DFT results

VF3 [R-3c] by WC (remark: doubtful) → near-Fermi-level density of states (DOS, window half-width ≈ 0.4 eV) 0.639 states/eV per atom, spin polarization around the Fermi energy 100 %
Zr₃W₃Al₂C₄ [#164] by DFT-PBE → near-Fermi-level density of states (DOS, window half-width ≈ 0.4 eV) 0.386 states/eV per atom
NbW₃S₇Se [#156], +1.6% uniaxial strain parallel to [112̄0] by rev-vdW-DF2 → near-Fermi-level density of states (DOS, window half-width ≈ 0.4 eV) 0.209 states/eV per atom, strain-induced change in total energy 2.745 meV/atom, axial stress under uniaxial loading (tensile positive) 3.053 GPa
Mn2PtPd [Pmmm], +3.6% uniaxial strain along [100] by DFT-PBEsol (remark: doubtful: the run may have ended in a false, metastable or unconverged electronic or spin state) → near-Fermi-level density of states (DOS, window half-width ≈ 0.4 eV) 0.508 states/eV per atom
HfTi2Ta3N6 [Pmm2], +1.5% uniaxial strain along [001], other dimensions held by AM05 → near-Fermi-level density of states (DOS, window half-width ≈ 0.4 eV) 0.424 states/eV per atom
La₃Ni₂ [#148] by SCAN → near-Fermi-level density of states (DOS, window half-width ≈ 0.4 eV) 0.983 states/eV per atom
TiNb3Cu6Al2 [P-3m1], on the lattice of TiNb3Ru6Al2 by DFT-r2SCAN → near-Fermi-level density of states (DOS, window half-width ≈ 0.4 eV) 0.683 states/eV per atom
MgIr6Ga6 [P6/mmm], on the lattice of MgCo6Ga6 by DFT-PBEsol → near-Fermi-level density of states (DOS, window half-width ≈ 0.4 eV) 0.590 states/eV per atom
Hf₈Al₂C₃N₃ [#164] by DFT-r2SCAN → near-Fermi-level density of states (DOS, window half-width ≈ 0.4 eV) 0.313 states/eV per atom
zinc-blende CrSb [#216] by DFT (LDA) → near-Fermi-level density of states (DOS, window half-width ≈ 0.4 eV) 0.472 states/eV per atom, spin polarization around the Fermi energy 95.29 %, largest atomic spin magnetic moment 3.117 Bohr magnetons [lab value: CrSb (NiAs type, P63/mmc): ordered moment 2.8 μB (for Cr, neutron diffraction)]
Ta2WMoS8 [Cm], +1.5% shear strain between [010] and [100] by DFT (LDA) → near-Fermi-level density of states (DOS, window half-width ≈ 0.4 eV) 0.413 states/eV per atom, strain-induced change in total energy 0.252 meV/atom, shear component of the stress tensor 0.304 GPa
V₂MoS₆ [#136], at 10 gigapascals by DFT-PBEsol → near-Fermi-level density of states (DOS, window half-width ≈ 0.4 eV) 0.615 states/eV per atom
ordered MoHf₀.₅Ti₀.₅O₄ [#71] by DFT-PBEsol → near-Fermi-level density of states (DOS, window half-width ≈ 0.4 eV) 0.459 states/eV per atom, spin polarization around the Fermi energy 62.18 %, largest atomic spin magnetic moment 1.536 Bohr magnetons
HgBa2Ca2Cu3O8 [P4/mmm] by DFT-PBE (remark: doubtful) → near-Fermi-level density of states (DOS, window half-width ≈ 0.4 eV) 0.152 states/eV per atom
Au₄In₇Sb [#38], at 2 gigapascals by DFT-PBEsol → near-Fermi-level density of states (DOS, window half-width ≈ 0.4 eV) 0.317 states/eV per atom
Sn2Si4C5Ge [P3m1], +2% biaxial strain in the (0001) plane, other dimensions held by rev-vdW-DF2 → near-Fermi-level density of states (DOS, window half-width ≈ 0.4 eV) 0.174 states/eV per atom, strain-induced change in total energy 12.43 meV/atom, average in-plane normal stress (+ tensile, − compressive) 6.840 GPa
NbMoS₂Se₂ [#156] by GFN1-xTB (tight binding) (remark: doubtful: it relaxed to a cell whose proportions differ from the given one's by over 8%) → near-Fermi-level density of states (DOS, window half-width ≈ 0.4 eV) 0.612 states/eV per atom
Pd2NiB3 [Cmcm] by DFT-r2SCAN → near-Fermi-level density of states (DOS, window half-width ≈ 0.4 eV) 0.298 states/eV per atom
TaNbVN₃ [#6] by DFT-PBE → near-Fermi-level density of states (DOS, window half-width ≈ 0.4 eV) 0.146 states/eV per atom
Ag₃NO₄ [#218] by DFT-PBE (remark: doubtful) → near-Fermi-level density of states (DOS, window half-width ≈ 0.4 eV) 0.063 states/eV per atom
Ru₂PtNi₉ [#123] by DFT-r2SCAN → near-Fermi-level density of states (DOS, window half-width ≈ 0.4 eV) 0.998 states/eV per atom, spin polarization around the Fermi energy -53.35 %, largest atomic spin magnetic moment 1.862 Bohr magnetons
Ir₂NiCuAl₈ [#21] by DFT-PBEsol → near-Fermi-level density of states (DOS, window half-width ≈ 0.4 eV) 0.426 states/eV per atom
TaNbP2 [P3m1] by WC → near-Fermi-level density of states (DOS, window half-width ≈ 0.4 eV) 0.576 states/eV per atom
Mn3AlC [Pm-3m], spins ferromagnetic by DFT-PBE → near-Fermi-level density of states (DOS, window half-width ≈ 0.4 eV) 0.858 states/eV per atom, spin polarization around the Fermi energy -31.23 %, largest atomic spin magnetic moment 1.346 Bohr magnetons [lab value: Mn3AlC (perovskite type, Pm-3m): ordered moment 1.25 μB (for Mn)]